Computed values

With DFT-r2SCAN, we obtain for AsC2InTa4 (P-6m2) a shear elastic modulus of 107 GPa, a Young's modulus of 271 GPa, a ν of 0.27, a density of 13.1 g/cm^3, a bulk modulus of 196 GPa and a universal anisotropy factor A_U of 0.75.
With r2SCAN+rVV10, we obtain for Y2PdTe (Cmcm) a shear elastic modulus of 31.9 GPa, a Young's modulus of 83.5 GPa, a ν of 0.31, a density of 6.66 g/cm^3, a bulk modulus of 73.1 GPa and a universal anisotropy factor A_U of 0.86.
With DFT-r2SCAN, we obtain for BaBON (P21/c) a shear elastic modulus of 32.5 GPa, a Young's modulus of 85.1 GPa, a ν of 0.31, a density of 4.96 g/cm^3, a bulk modulus of 69.9 GPa and a universal anisotropy factor A_U of 0.61.
Experimentally, BaS3 (P-421m) has a density of 3.94 g/cm³. With r2SCAN+rVV10, we obtain for BaS3 (P-421m) a shear elastic modulus of 26.3 GPa, a Young's modulus of 65.3 GPa, a ν of 0.24, a density of 3.95 g/cm^3, a bulk modulus of 41.9 GPa and a universal anisotropy factor A_U of 0.48.
With DFT-r2SCAN, we obtain for CrRh9W2 (P4/mmm) a shear elastic modulus of 163 GPa, a Young's modulus of 408 GPa, a ν of 0.25, a density of 13.3 g/cm^3, a bulk modulus of 273 GPa and a universal anisotropy factor A_U of 0.28.
With r2SCAN+rVV10, we obtain for C6H4BrNO (P21/c) a shear elastic modulus of 5.4 GPa, a Young's modulus of 14.2 GPa, a ν of 0.31, a density of 2.05 g/cm^3, a bulk modulus of 11.7 GPa and a universal anisotropy factor A_U of 5.5.
With DFT-r2SCAN, we obtain for beta-AlB4Yb a shear elastic modulus of 159 GPa, a Young's modulus of 366 GPa, a ν of 0.15, a density of 6.80 g/cm^3, a bulk modulus of 173 GPa and a universal anisotropy factor A_U of 0.67.
With DFT-r2SCAN, we obtain for AlGa9In2 (P4/mmm) a shear elastic modulus of 11.8 GPa, a Young's modulus of 32.9 GPa, a ν of 0.40, a density of 6.27 g/cm^3, a bulk modulus of 51.5 GPa and a universal anisotropy factor A_U of 2.5.